Calculated properties

r²SCAN predicts that Na on Hf's site in monoclinic HfO2 in P21/c (charge -3, C1 symmetry) has a mean distance from Na to 3 O neighbours (for the defect's Na) of 2.218 Å and a net spin moment of 0 μB. r²SCAN predicts that Na on Zn's site next to a vacancy of O in wurtzite ZnO in P63mc (charge +1, C1 but nearly Cs symmetry) has a mean distance from Na to 3 O neighbours (for the defect's Na) of 2.176 Å and a net spin moment of 0 μB.